Relaxed structures from a DFT study of these cases:
- N on O's site with added F near the interface of amorphous HfO2 on amorphous In2O3
- N on O's site near the interface of amorphous HfO2 on amorphous In2O3

They can include metastable forms and reference structures, such as a clean host or a free molecule. Learned potentials proposed many of the starting structures, and made any amorphous part.

A periodic cell (Hf40In52NO157, net moment 1 μB), relaxed in r2SCAN:
250
Lattice="11 0 0 0 11 0 0 0 26.2338" pbc="T T T"
O 10.89 9.497 0.014
Hf 7.724 8.148 0.21
Hf 5.576 5.496 0.325
O 9.531 7.155 0.264
O 5.848 9.479 0.255
O 10.997 4.583 0.409
O 3.892 6.469 0.528
In 9.846 0.241 0.63
O 1.072 0.839 0.572
In 1.811 5.709 0.573
O 7.74 0.877 0.746
O 2.725 3.69 0.995
O 2.801 9.679 1.118
In 5.734 0.353 1.389
In 0.769 2.921 1.42
In 4.333 8.303 1.427
O 3.785 1.28 1.594
O 6.5 7.202 1.646
O 8.668 9.341 1.67
O 9.91 1.994 1.89
In 10.72 8.328 1.901
In 7.932 2.869 2.041
O 5.575 4.617 2.102
O 1.505 7.249 2.083
In 2.127 0.154 2.452
O 6.101 2.026 2.64
In 4.187 3.075 2.7
O 1.012 4.754 2.901
O 8.252 4.727 3.026
O 0.198 10.189 3.068
O 5.62 10.162 3.214
O 1.375 1.955 3.293
In 7.481 9.17 3.33
O 4.252 7.496 3.401
In 6.494 5.935 3.454
In 10.15 5.336 3.618
O 10.024 7.458 3.746
In 2.355 6.437 3.791
In 10.288 1.422 3.912
O 8.247 1.987 4.088
O 3.497 4.509 4.181
O 7.151 7.571 4.506
O 2.675 10.552 4.497
In 6.334 0.942 4.565
O 4.344 1.99 4.647
In 1.568 3.604 4.669
O 10.424 3.414 4.76
In 4.226 9.037 4.857
O 7.885 10.422 4.936
In 0.787 9.583 5.039
O 2.232 8.04 5.285
O 6.411 4.995 5.414
In 8.295 3.569 5.51
O 1.262 5.585 5.57
O 10.704 0.461 5.692
O 9.223 5.482 5.672
In 8.948 7.512 5.655
In 4.794 3.702 5.819
In 3.195 0.86 6.13
O 6.687 2.37 6.222
O 5.09 10.669 6.159
O 1.827 2.549 6.444
O 10.357 8.886 6.472
O 4.608 7.894 6.645
In 8.979 10.545 6.662
In 10.746 4.934 7.022
In 2.614 6.719 6.998
In 6.015 6.321 7.148
O 4.171 5.18 7.242
O 7.575 7.876 7.19
O 9.623 3.091 7.419
In 0.32 1.573 7.531
O 4.206 2.319 7.464
O 1.876 10.88 7.592
In 5.996 1.349 7.881
In 5.72 9.312 7.874
O 1.56 5.009 8.136
O 7.395 10.747 8.08
O 10.062 6.456 8.309
O 10.11 0.089 8.396
In 2.958 3.592 8.536
O 7.267 5.13 8.596
O 1.674 7.683 8.574
In 0.343 9.25 8.57
O 4.702 10.93 9.013
In 8.248 7.155 9.104
O 5.949 7.63 9.113
In 8.683 3.476 9.332
O 1.502 2.141 9.36
In 2.653 0.317 9.589
O 6.619 2.361 9.609
In 0.687 6.049 9.713
O 9.537 8.843 9.705
O 10.443 4.336 9.961
In 8.613 10.792 10.001
O 4.035 4.13 10.193
In 6.022 4.465 10.182
O 1.322 9.962 10.412
O 9.319 1.793 10.625
In 5.574 0.805 10.875
O 6.671 9.999 10.865
In 0.348 2.865 11.081
O 3.567 7.372 11.133
O 7.875 7.295 11.213
In 5.66 7.984 11.166
O 3.589 1.068 11.348
O 7.825 4.258 11.291
O 0.428 7.145 11.443
O 1.646 4.729 11.524
O 5.714 5.873 11.748
In 9.647 8.253 11.832
In 1.999 8.557 11.786
In 3.634 5.393 11.944
O 9.023 10.294 12.068
In 8.285 2.591 12.422
O 6.713 1.222 12.521
O 0.964 1.584 12.737
In 7.629 5.822 12.785
O 10.23 3.661 12.86
In 0.201 5.502 12.947
In 3.047 2.211 13.025
O 4.453 3.675 13.11
O 5.708 8.77 13.184
In 7.18 10.278 13.227
O 0.131 9.009 13.311
In 10.492 10.981 13.338
O 9.46 6.745 13.408
N 3.071 8.951 13.557
O 9.261 1.571 14.013
O 7.238 3.63 14.179
O 1.587 3.945 14.225
O 3.929 6.032 14.15
O 3.688 1.038 14.613
Hf 0.13 2.652 14.601
O 6.535 6.2 14.559
O 0.749 6.438 14.749
O 8.71 9.294 14.677
Hf 5.356 4.346 14.805
Hf 4.624 7.971 14.761
In 2.29 10.446 14.796
O 0.524 0.55 15.131
Hf 10.446 8.053 15.12
O 6.895 0.376 15.15
Hf 2.395 5.51 15.524
Hf 7.938 2.237 15.599
O 9.7 3.648 15.646
O 1.222 8.838 15.7
O 3.588 3.875 15.937
O 6.218 8.49 15.896
O 3.869 9.762 16.134
Hf 4.934 0.614 16.208
O 5.909 2.631 16.236
O 9.21 6.528 16.247
O 3.36 7.168 16.335
Hf 7.176 6.865 16.477
Hf 8.085 10.089 16.483
O 9.14 0.858 16.577
O 0.903 2.455 16.603
O 5.731 5.372 16.709
O 10.059 9.386 16.883
Hf 9.411 4.745 17.287
Hf 0.092 0.777 17.396
O 1.728 5.065 17.377
Hf 2.312 8.56 17.361
O 8.053 3.243 17.465
O 6.281 10.76 17.503
O 3.673 1.191 17.638
Hf 2.578 3.132 17.656
O 7.867 8.382 17.781
O 1.519 10.428 17.881
Hf 6.256 3.997 18.001
O 0.687 7.508 18.123
O 7.671 5.626 18.254
O 4.411 3.468 18.552
O 10.614 4.469 18.798
Hf 9.95 8.633 18.809
O 8.51 10.393 18.819
O 10.091 1.575 19.036
O 1.506 1.686 18.957
Hf 6.596 9.684 19.129
O 3.176 9.051 19.202
Hf 2.933 0.163 19.373
Hf 1.223 5.846 19.363
O 5.853 7.845 19.363
O 2.142 3.905 19.639
O 3.167 6.272 19.582
O 9.084 7.202 19.902
O 4.975 10.714 19.918
Hf 0.252 2.942 20.134
O 6.153 4.473 20.084
Hf 7.166 6.41 20.214
O 10.525 9.908 20.25
Hf 8.961 0.604 20.428
Hf 4.106 3.681 20.524
Hf 4.045 7.683 20.508
O 7.221 1.799 20.592
O 0.53 7.427 20.65
O 3.689 1.712 20.775
O 7.206 10.243 21.058
O 0.304 4.92 21.189
O 1.949 10.758 21.215
O 9.598 2.493 21.344
O 8.447 5.139 21.292
Hf 5.637 0.78 21.533
O 5.502 6.66 21.51
Hf 0.87 9.103 21.73
Hf 7.466 3.49 21.829
Hf 9.921 6.535 21.836
O 1.106 2.473 21.996
O 3.212 4.724 21.987
O 7.82 7.599 21.99
O 2.808 8.066 22.05
O 5.388 2.856 22.149
O 9.345 0.123 22.375
O 10.033 8.528 22.639
O 4.274 10.934 22.734
Hf 2.486 1.066 22.826
Hf 8.065 9.56 22.883
Hf 1.334 4.45 23.023
O 6.481 4.782 23.201
O 0.663 6.462 23.216
Hf 10.248 1.788 23.287
Hf 6.514 6.801 23.378
O 6.803 0.318 23.518
O 8.224 2.77 23.51
Hf 4.46 4.399 23.617
O 6.18 8.831 23.64
O 0.829 0.6 23.826
O 3.012 2.822 23.819
O 1.177 9.04 23.821
O 9.219 6.285 23.893
O 10.767 3.659 24.006
O 4.587 6.434 23.977
Hf 2.647 7.312 24.01
O 2.515 5.231 24.511
Hf 5.049 10.306 24.536
Hf 10.49 7.873 24.683
O 8.6 9.017 24.8
O 3.155 0.429 24.872
O 3.546 8.915 24.915
O 9.378 1.119 25.022
Hf 7.452 1.769 25.102
In 9.412 4.754 25.328
O 6.908 6.556 25.424
O 4.992 3.888 25.514
O 5.501 1.134 25.582
O 1.297 7.381 25.609
Hf 1.801 10.086 25.562
In 3.554 2.246 25.879
O 7.855 3.595 26.183

A periodic cell (Hf40In52NO157, charge +4, net moment 1 μB), relaxed in r2SCAN:
250
Lattice="11 0 0 0 11 0 0 0 26.2338" pbc="T T T"
O 10.902 9.503 0.018
O 9.553 7.19 0.324
Hf 7.751 8.14 0.266
O 5.838 9.464 0.278
O 0.039 4.569 0.381
Hf 5.647 5.467 0.361
O 3.95 6.442 0.476
O 1.055 0.838 0.581
In 1.843 5.706 0.586
In 9.84 0.244 0.672
O 7.731 0.898 0.752
O 2.748 3.707 0.99
O 2.806 9.687 1.118
In 5.723 0.346 1.409
In 0.78 2.921 1.413
In 4.298 8.274 1.415
O 3.779 1.289 1.582
O 6.546 7.141 1.637
O 8.658 9.382 1.689
O 9.911 2.02 1.896
In 10.741 8.336 1.921
In 7.924 2.862 2.065
O 5.572 4.597 2.128
O 1.557 7.273 2.07
In 2.127 0.169 2.455
O 6.088 2.02 2.654
In 4.172 3.072 2.711
O 0.986 4.782 2.897
O 0.191 10.206 3.049
O 8.207 4.687 3.142
O 5.597 10.159 3.232
O 1.374 1.975 3.299
O 4.264 7.48 3.4
In 7.477 9.197 3.354
In 6.432 5.964 3.475
In 10.125 5.37 3.613
In 2.34 6.451 3.81
O 10.041 7.494 3.777
In 10.296 1.459 3.92
O 8.25 1.952 4.087
O 3.478 4.527 4.184
O 7.139 7.589 4.518
O 2.65 10.548 4.487
In 6.299 0.952 4.562
O 4.298 1.999 4.64
In 1.56 3.627 4.658
O 10.418 3.453 4.802
In 4.199 9.049 4.837
In 0.747 9.577 5.013
O 7.816 10.422 4.979
O 2.195 8.054 5.313
In 8.224 3.616 5.401
O 6.331 5.037 5.415
O 1.255 5.605 5.582
O 10.69 0.461 5.686
O 9.159 5.507 5.654
In 8.912 7.531 5.688
In 4.745 3.719 5.818
In 3.147 0.871 6.104
O 6.648 2.421 6.182
O 5.054 10.698 6.168
O 1.788 2.591 6.469
O 10.32 8.907 6.492
O 4.542 7.919 6.642
In 8.939 10.596 6.653
In 10.695 4.891 6.931
In 2.539 6.751 7.048
In 5.947 6.368 7.075
O 7.49 7.91 7.211
O 4.111 5.2 7.295
O 4.169 2.323 7.432
O 9.586 3.077 7.425
In 0.27 1.574 7.516
O 1.849 10.896 7.584
In 5.969 1.375 7.828
In 5.677 9.371 7.826
O 1.454 5.02 8.144
O 7.365 10.786 8.098
O 9.978 6.453 8.228
O 10.066 0.083 8.396
In 2.853 3.579 8.431
In 0.265 9.245 8.506
O 7.193 5.223 8.566
O 1.637 7.683 8.755
O 4.685 0.009 9.04
In 8.188 7.17 9.078
O 5.796 7.783 9.159
In 8.566 3.455 9.267
O 1.421 2.16 9.358
O 6.59 2.46 9.529
In 2.639 0.384 9.551
In 0.472 5.985 9.683
O 9.464 8.814 9.77
In 8.609 10.806 9.996
O 10.211 4.346 10.079
In 5.896 4.583 10.059
O 3.99 3.854 10.156
O 1.157 10.137 10.317
O 9.218 1.805 10.641
In 5.539 0.984 10.832
O 6.661 10.17 10.936
In 0.257 2.824 11.064
O 7.68 7.255 11.218
In 5.72 8.184 11.171
O 3.552 0.997 11.402
O 7.539 4.324 11.378
O 1.469 4.728 11.427
O 0.153 7.078 11.428
O 5.267 6.056 11.495
In 1.458 8.672 11.624
In 3.47 5.029 11.827
In 9.394 8.209 11.933
O 3.405 8.086 12.022
O 9 10.277 12.117
In 8.263 2.681 12.412
O 6.582 1.42 12.568
O 0.916 1.554 12.761
In 7.335 5.834 12.824
O 10.2 3.633 12.877
In 0.013 5.516 12.945
In 3.01 2.058 13.094
O 4.326 3.696 13.246
O 5.818 8.876 13.229
In 7.144 10.499 13.169
N 3.422 7.621 13.298
O 0.228 8.934 13.315
O 2.777 6.466 13.394
O 9.214 6.719 13.463
In 10.412 10.861 13.504
O 9.237 1.566 13.992
O 7.299 3.712 14.244
O 1.618 3.893 14.178
O 5.762 6.109 14.276
Hf 0.151 2.603 14.573
O 3.662 0.928 14.705
O 9.025 9.414 14.748
Hf 5.412 4.178 14.921
O 0.477 6.241 14.888
Hf 5.016 8.013 14.874
O 6.998 0.329 15.187
O 0.495 0.519 15.168
Hf 10.502 8.02 15.297
In 2.277 10.523 15.437
Hf 2.278 5.43 15.451
Hf 8.044 2.254 15.601
O 9.758 3.629 15.634
O 1.427 8.624 15.653
O 3.624 3.921 15.931
O 6.672 8.371 15.883
O 4.159 9.629 15.878
O 3.543 6.984 16.071
Hf 5.101 0.58 16.207
O 5.995 2.535 16.258
O 9.142 6.568 16.436
Hf 8.25 10.115 16.548
O 9.232 0.891 16.57
O 1 2.408 16.59
O 6.035 5.255 16.712
O 10.244 9.473 16.998
Hf 7.226 6.942 17.129
Hf 9.495 4.716 17.289
O 1.754 5.078 17.309
Hf 0.138 0.752 17.447
Hf 2.446 8.176 17.403
O 8.161 3.178 17.48
O 3.788 1.151 17.596
O 1.697 10.396 17.609
O 6.268 10.59 17.556
Hf 2.659 3.126 17.652
O 0.647 7.417 18.011
O 8.178 8.494 17.958
Hf 6.414 3.922 18.11
O 4.513 3.462 18.517
O 7.851 5.461 18.5
O 10.721 4.465 18.77
O 3.404 9.191 18.821
O 8.507 10.593 18.794
Hf 10.122 8.585 18.929
O 1.614 1.646 18.955
O 10.179 1.62 19.049
O 6.113 7.607 18.956
O 3.059 6.769 19.194
Hf 6.761 9.591 19.186
Hf 3.032 0.151 19.317
Hf 1.283 5.845 19.37
O 2.272 3.953 19.573
O 9.04 7.296 20.02
Hf 0.332 2.949 20.142
O 6.168 4.441 20.171
O 10.621 10.001 20.232
O 5.02 10.124 20.279
Hf 9.034 0.643 20.449
Hf 7.214 6.363 20.409
Hf 4.107 8.022 20.414
Hf 4.244 3.545 20.525
O 0.49 7.519 20.52
O 4.017 1.544 20.558
O 7.252 1.784 20.621
O 0.398 4.932 21.139
O 7.385 10.214 21.07
O 2.053 10.747 21.164
O 8.576 5.077 21.309
O 9.688 2.486 21.377
O 5.518 7.017 21.371
Hf 5.767 0.641 21.629
Hf 0.91 9.141 21.748
O 1.28 2.478 21.908
Hf 7.506 3.476 21.865
O 3.317 4.696 21.878
Hf 9.98 6.525 21.88
O 2.81 8.132 21.902
O 7.878 7.505 22.136
O 5.429 2.796 22.223
O 9.418 0.12 22.406
O 10.07 8.529 22.648
O 4.292 10.998 22.8
Hf 2.514 1.06 22.863
Hf 8.158 9.561 22.925
Hf 1.431 4.434 22.973
O 6.452 4.94 22.971
O 0.824 6.503 23.054
Hf 10.266 1.779 23.341
Hf 6.405 6.929 23.435
O 6.859 0.381 23.49
O 8.263 2.887 23.588
Hf 4.491 4.409 23.572
O 6.192 8.944 23.593
O 0.851 0.605 23.814
O 3.045 2.836 23.791
O 4.518 6.484 23.818
O 1.209 9.061 23.817
O 10.874 3.647 23.952
O 9.441 6.254 23.955
Hf 2.619 7.32 23.959
O 2.566 5.229 24.454
Hf 5.031 10.312 24.596
Hf 10.508 7.897 24.735
O 8.609 9.004 24.83
O 3.147 0.464 24.913
O 3.547 8.928 24.897
O 9.377 1.141 25.046
Hf 7.445 1.806 25.141
In 9.468 4.667 25.299
O 6.901 6.586 25.384
O 5.077 3.907 25.45
O 5.512 1.139 25.59
O 1.307 7.333 25.577
Hf 1.809 10.109 25.593
In 3.598 2.29 25.876
O 7.85 3.636 26.222

A periodic cell (Hf40In52NO157, charge +3, net moment 2 μB), relaxed in r2SCAN:
250
Lattice="11 0 0 0 11 0 0 0 26.2338" pbc="T T T"
Hf 7.728 8.111 0.232
Hf 5.651 5.431 0.341
O 9.541 7.142 0.273
O 5.823 9.428 0.287
O 10.994 4.574 0.405
In 1.833 5.67 0.546
O 3.941 6.386 0.499
O 1.054 0.835 0.562
In 9.826 0.222 0.653
O 7.725 0.878 0.757
O 2.729 3.666 0.989
O 2.767 9.689 1.095
In 4.234 8.255 1.335
In 5.731 0.31 1.412
In 0.764 2.901 1.385
O 3.796 1.264 1.595
O 6.585 7.088 1.623
O 8.668 9.349 1.662
O 9.905 1.996 1.894
In 10.759 8.313 1.869
In 7.918 2.84 2.047
O 1.572 7.249 2.037
O 5.613 4.558 2.119
In 2.128 0.16 2.437
O 6.109 1.981 2.67
In 4.207 3.048 2.703
O 1.003 4.763 2.886
O 0.212 10.183 3.031
O 8.229 4.65 3.15
O 1.379 1.964 3.277
O 4.299 7.472 3.337
In 7.517 9.181 3.341
O 5.648 10.165 3.279
In 6.443 5.953 3.459
In 10.146 5.36 3.584
In 2.389 6.428 3.75
O 10.057 7.482 3.733
In 10.319 1.46 3.916
O 8.274 1.94 4.107
O 3.526 4.505 4.162
O 7.167 7.574 4.498
O 2.708 10.556 4.486
In 6.356 0.935 4.596
In 1.601 3.616 4.625
O 4.366 1.985 4.67
O 10.452 3.445 4.832
In 4.255 9.034 4.786
In 0.803 9.566 4.972
O 7.875 10.382 5.005
O 2.257 8.044 5.235
In 8.236 3.632 5.382
O 6.374 5.012 5.418
O 1.305 5.604 5.535
O 9.194 5.519 5.629
O 10.775 0.477 5.673
In 8.955 7.547 5.654
In 4.788 3.686 5.837
In 3.235 0.857 6.125
O 6.714 2.393 6.244
O 5.137 10.696 6.206
O 1.916 2.591 6.415
O 10.389 8.91 6.459
O 4.616 7.896 6.583
In 9.037 10.601 6.643
In 10.752 4.916 6.883
In 2.618 6.731 6.948
In 5.999 6.331 7.117
O 4.154 5.183 7.245
O 7.544 7.921 7.178
In 0.384 1.669 7.475
O 4.236 2.296 7.534
O 9.696 3.124 7.494
O 1.964 10.913 7.617
In 5.774 9.341 7.766
In 6.062 1.394 7.945
O 1.505 5 8.105
O 9.989 6.417 8.214
O 7.498 10.793 8.205
O 10.246 0.142 8.316
In 2.974 3.647 8.509
In 0.43 9.307 8.469
O 7.223 5.196 8.633
O 1.7 7.694 8.566
In 8.231 7.202 9.063
O 5.888 7.724 9.08
O 4.828 10.906 9.138
O 1.516 2.206 9.346
In 8.719 3.625 9.323
In 2.708 0.403 9.58
In 0.592 6.098 9.589
O 9.563 8.894 9.636
O 6.68 2.398 9.664
In 8.906 10.976 9.896
O 3.994 4.237 10.191
In 5.992 4.43 10.199
O 10.375 4.5 10.199
O 1.288 10.071 10.357
O 9.422 1.914 10.61
In 5.553 0.727 10.977
In 0.405 2.915 11.065
In 5.497 7.904 11.077
O 7.779 7.358 11.168
O 7.785 4.346 11.33
O 0.316 7.136 11.348
O 3.58 1.173 11.357
O 3.428 7.418 11.392
O 1.635 4.696 11.622
In 1.796 8.593 11.673
O 5.624 5.91 11.767
In 9.56 8.287 11.75
O 6.072 9.765 11.772
O 9.013 10.353 11.932
In 3.573 5.356 12.011
O 6.813 1.297 12.443
In 8.339 2.688 12.408
O 0.937 1.581 12.719
In 0.077 5.528 12.824
In 7.551 5.893 12.78
O 10.229 3.657 12.933
In 3.009 2.188 13.101
O 4.436 3.661 13.16
O 0.173 9.013 13.192
N 3.148 9.617 13.228
In 10.539 10.996 13.228
In 7.335 10.452 13.295
O 9.392 6.828 13.373
O 4.193 9.012 13.529
O 9.213 1.527 13.981
O 7.23 3.692 14.228
O 3.832 6.044 14.246
O 1.645 3.795 14.275
O 6.415 6.295 14.541
Hf 0.103 2.607 14.606
O 8.764 9.375 14.6
O 3.648 0.976 14.697
O 0.693 6.354 14.659
Hf 5.327 4.347 14.831
O 0.407 0.509 15.106
Hf 10.468 8.028 15.051
O 6.89 0.385 15.154
Hf 4.601 7.787 15.209
In 2.212 10.551 15.267
Hf 2.293 5.385 15.513
Hf 7.948 2.26 15.597
O 1.331 8.678 15.589
O 9.698 3.593 15.677
O 6.347 8.502 15.804
O 3.597 3.86 15.987
O 3.904 9.593 16.138
Hf 4.994 0.663 16.243
O 5.9 2.606 16.24
O 9.249 6.482 16.195
Hf 7.286 6.837 16.492
Hf 8.107 10.076 16.484
O 9.117 0.852 16.589
O 0.904 2.369 16.614
O 3.342 7.018 16.556
O 5.753 5.413 16.704
O 10.072 9.309 16.821
Hf 9.431 4.702 17.317
Hf 0.037 0.767 17.449
O 1.609 4.976 17.355
O 8.03 3.237 17.472
Hf 2.213 8.438 17.46
O 6.282 10.713 17.491
O 3.68 1.149 17.642
O 1.583 10.428 17.634
Hf 2.563 3.089 17.69
O 7.871 8.355 17.755
Hf 6.249 4.019 18.019
O 0.602 7.432 18.107
O 7.705 5.625 18.242
O 4.413 3.441 18.549
O 10.577 4.417 18.847
Hf 9.913 8.599 18.812
O 8.523 10.359 18.791
O 1.481 1.608 18.977
O 10.053 1.581 19.049
Hf 6.592 9.652 19.141
O 3.069 9.052 19.214
O 5.83 7.822 19.315
Hf 2.94 0.139 19.405
Hf 1.187 5.784 19.405
O 3.103 6.315 19.508
O 2.14 3.862 19.633
O 9.032 7.226 19.92
O 4.966 10.635 19.934
O 6.145 4.465 20.072
Hf 0.239 2.897 20.178
O 10.581 9.898 20.17
Hf 7.146 6.397 20.252
Hf 8.936 0.588 20.439
Hf 4.126 3.625 20.539
Hf 4.023 7.668 20.493
O 7.213 1.775 20.59
O 0.495 7.383 20.629
O 3.703 1.66 20.754
O 7.227 10.214 21.042
O 0.306 4.872 21.198
O 1.944 10.739 21.224
O 8.451 5.107 21.265
O 9.585 2.457 21.369
O 5.471 6.671 21.481
Hf 5.649 0.738 21.562
Hf 0.867 9.068 21.715
Hf 7.471 3.468 21.843
Hf 9.909 6.502 21.856
O 1.106 2.431 22.005
O 3.215 4.693 21.958
O 7.8 7.554 22.011
O 2.784 8.049 22.02
O 5.39 2.819 22.143
O 9.36 0.082 22.361
O 10.024 8.499 22.614
O 4.262 10.905 22.737
Hf 2.479 1.037 22.847
Hf 8.067 9.531 22.896
Hf 1.34 4.411 23.035
O 6.458 4.787 23.151
O 0.681 6.437 23.189
Hf 10.236 1.751 23.316
Hf 6.463 6.806 23.392
O 6.795 0.319 23.488
O 8.22 2.779 23.537
Hf 4.448 4.386 23.618
O 6.164 8.836 23.623
O 3.004 2.809 23.808
O 1.164 9.021 23.803
O 0.825 0.574 23.859
O 9.255 6.249 23.897
O 4.547 6.431 23.925
O 10.776 3.619 24.014
Hf 2.622 7.296 23.996
O 2.518 5.207 24.508
Hf 5.03 10.281 24.547
Hf 10.485 7.851 24.684
O 8.59 8.976 24.791
O 3.154 0.423 24.869
O 3.526 8.894 24.923
O 9.346 1.085 25.028
Hf 7.428 1.762 25.117
In 9.412 4.718 25.325
O 6.907 6.541 25.392
O 5.023 3.847 25.49
Hf 1.767 10.1 25.539
O 5.501 1.087 25.591
O 1.287 7.347 25.598
In 3.569 2.232 25.879
O 7.824 3.609 26.204
O 10.876 9.486 26.231

A periodic cell (Hf40In52NO157, charge +1), relaxed in r2SCAN:
250
Lattice="11 0 0 0 11 0 0 0 26.2338" pbc="T T T"
O 10.875 9.492 0.008
Hf 7.719 8.125 0.234
Hf 5.599 5.474 0.34
O 9.529 7.153 0.279
O 5.827 9.456 0.276
O 10.99 4.565 0.395
O 3.9 6.425 0.53
O 1.051 0.847 0.567
In 1.811 5.682 0.562
In 9.834 0.229 0.668
O 7.735 0.863 0.762
O 2.725 3.673 0.993
O 2.779 9.697 1.098
In 5.737 0.329 1.418
In 0.758 2.906 1.393
In 4.276 8.286 1.381
O 3.796 1.279 1.613
O 6.505 7.159 1.641
O 8.647 9.326 1.696
O 9.885 2.002 1.922
In 10.723 8.317 1.894
In 7.912 2.886 2.05
O 1.526 7.257 2.043
O 5.628 4.571 2.106
In 2.115 0.162 2.441
O 6.124 1.99 2.682
In 4.223 3.066 2.707
O 1.016 4.768 2.875
O 8.299 4.788 2.876
O 0.193 10.187 3.018
O 1.358 1.966 3.277
O 5.618 10.18 3.274
In 6.555 5.906 3.446
O 4.244 7.526 3.37
In 7.462 9.176 3.361
In 10.146 5.343 3.584
In 2.375 6.462 3.752
O 10.084 7.477 3.783
In 10.279 1.516 3.945
O 8.243 2.1 4.175
O 3.554 4.507 4.163
O 7.174 7.55 4.511
O 2.66 10.587 4.489
In 6.347 0.969 4.638
In 1.639 3.62 4.608
O 4.373 1.987 4.693
In 4.205 9.057 4.831
O 10.498 3.475 4.853
In 0.756 9.591 4.975
O 7.871 10.459 4.959
O 2.223 8.079 5.253
O 6.428 4.956 5.424
O 1.347 5.616 5.518
O 9.176 5.491 5.598
O 10.688 0.491 5.674
In 8.251 3.57 5.67
In 8.967 7.523 5.686
In 4.816 3.658 5.883
In 3.217 0.863 6.136
O 5.051 10.624 6.214
O 6.659 2.306 6.371
O 1.905 2.604 6.408
O 10.349 8.945 6.463
O 4.586 7.868 6.621
In 8.936 10.575 6.684
In 10.796 4.944 6.839
In 2.643 6.739 6.947
In 6.018 6.351 7.107
O 4.177 5.158 7.231
O 7.535 8 7.16
In 0.338 1.674 7.437
O 9.668 3.19 7.456
O 4.181 2.23 7.619
O 1.891 10.94 7.579
In 5.667 9.368 7.86
O 1.522 5.053 8.101
O 9.965 6.431 8.141
In 5.998 1.408 8.209
O 10.147 0.196 8.315
O 7.412 10.778 8.267
In 2.947 3.659 8.541
O 1.665 7.749 8.486
In 0.411 9.38 8.456
O 7.255 5.32 8.599
In 8.216 7.272 9.055
O 5.912 7.748 9.12
O 1.422 2.245 9.289
In 8.779 3.704 9.35
O 4.745 10.86 9.32
In 2.645 0.473 9.547
O 6.92 2.664 9.494
In 0.557 6.214 9.52
O 9.591 8.902 9.619
In 8.832 10.995 9.943
O 4.051 4.304 10.129
In 6.055 4.479 10.175
O 10.471 4.543 10.203
O 1.292 10.07 10.303
O 9.414 1.923 10.64
In 0.35 2.857 11.092
In 5.431 7.813 11.121
O 3.39 7.242 11.154
O 7.918 7.29 11.155
O 3.386 1.428 11.294
O 7.839 4.348 11.358
O 0.468 7.085 11.386
In 4.962 0.172 11.582
In 9.677 8.26 11.73
In 1.955 8.642 11.665
O 1.757 4.378 11.838
O 5.692 5.875 11.8
O 6.244 9.543 11.812
O 9.074 10.319 11.923
In 3.622 5.319 11.983
O 6.723 1.127 12.223
In 8.208 2.611 12.393
O 0.859 1.557 12.768
In 0.162 5.468 12.85
In 7.644 5.898 12.779
N 3.415 9.779 12.808
O 10.185 3.651 12.955
In 2.866 2.424 13.095
O 4.498 3.661 13.134
O 0.224 9.005 13.187
In 7.412 10.442 13.288
In 10.498 10.95 13.336
O 9.482 6.826 13.39
O 4.234 8.728 13.405
O 9.142 1.485 13.967
O 7.202 3.564 14.209
O 3.892 5.962 14.243
O 1.578 3.815 14.388
O 6.489 6.224 14.539
O 3.677 1.132 14.621
Hf 0.058 2.587 14.621
O 8.851 9.427 14.577
In 2.355 10.44 14.603
O 0.767 6.388 14.671
Hf 5.341 4.304 14.825
Hf 4.655 7.8 15.044
Hf 10.506 8.024 15.042
O 6.861 0.361 15.136
O 0.54 0.504 15.134
Hf 2.353 5.428 15.55
O 1.313 8.827 15.547
Hf 7.911 2.209 15.631
O 9.632 3.56 15.682
O 6.427 8.501 15.718
O 3.604 3.848 15.992
O 3.871 9.676 15.995
Hf 4.902 0.611 16.183
O 9.235 6.437 16.206
O 5.893 2.586 16.274
Hf 7.275 6.816 16.489
O 3.348 7.099 16.458
Hf 8.089 10.028 16.473
O 9.137 0.797 16.562
O 0.856 2.431 16.646
O 5.761 5.385 16.71
O 10.037 9.22 16.822
Hf 9.403 4.668 17.325
Hf 2.242 8.568 17.341
Hf 0.076 0.764 17.405
O 1.69 5.007 17.396
O 8.023 3.187 17.522
O 6.255 10.682 17.463
O 3.639 1.112 17.63
Hf 2.564 3.078 17.682
O 7.838 8.332 17.769
O 1.443 10.374 17.911
Hf 6.237 3.983 18.017
O 0.692 7.465 18.079
O 7.698 5.594 18.258
O 4.41 3.395 18.565
O 10.604 4.432 18.828
Hf 9.968 8.593 18.824
O 8.524 10.345 18.779
O 1.505 1.642 18.979
O 10.076 1.556 19.037
O 3.19 9.026 19.139
Hf 6.59 9.659 19.124
O 5.847 7.823 19.347
Hf 2.927 0.124 19.398
Hf 1.23 5.806 19.367
O 2.141 3.867 19.645
O 3.164 6.235 19.594
O 9.055 7.206 19.905
O 4.974 10.674 19.931
O 6.135 4.464 20.081
Hf 0.247 2.905 20.153
Hf 7.15 6.393 20.237
O 10.512 9.893 20.254
Hf 8.958 0.568 20.428
Hf 4.107 3.642 20.538
Hf 4.034 7.669 20.491
O 7.218 1.772 20.596
O 0.495 7.42 20.597
O 3.684 1.671 20.787
O 7.225 10.215 21.043
O 0.308 4.895 21.189
O 1.941 10.721 21.22
O 8.45 5.108 21.277
O 9.596 2.452 21.353
Hf 5.644 0.749 21.549
O 5.483 6.665 21.502
Hf 0.856 9.073 21.733
Hf 7.467 3.463 21.835
Hf 9.914 6.506 21.838
O 1.106 2.443 22.004
O 3.21 4.693 21.986
O 7.809 7.558 22.003
O 2.787 8.051 22.024
O 5.389 2.827 22.149
O 9.341 0.096 22.382
O 10.019 8.498 22.635
O 4.266 10.907 22.74
Hf 2.49 1.047 22.834
Hf 8.059 9.535 22.889
Hf 1.333 4.425 23.023
O 6.469 4.776 23.178
O 0.677 6.453 23.178
Hf 10.244 1.756 23.302
Hf 6.481 6.796 23.389
O 6.792 0.303 23.507
O 8.221 2.752 23.518
Hf 4.453 4.383 23.623
O 6.164 8.824 23.633
O 0.833 0.573 23.842
O 3.013 2.804 23.821
O 1.162 9.021 23.816
O 9.245 6.255 23.899
O 10.765 3.632 24.001
O 4.563 6.424 23.962
Hf 2.626 7.296 23.998
O 2.507 5.213 24.508
Hf 5.036 10.288 24.548
Hf 10.476 7.856 24.689
O 8.58 8.987 24.801
O 3.157 0.424 24.877
O 3.526 8.899 24.916
O 9.374 1.097 25.039
Hf 7.448 1.747 25.114
In 9.402 4.717 25.321
O 6.906 6.541 25.416
O 5 3.873 25.513
Hf 1.774 10.095 25.543
O 5.504 1.107 25.598
O 1.278 7.346 25.594
In 3.565 2.236 25.887
O 7.838 3.573 26.174
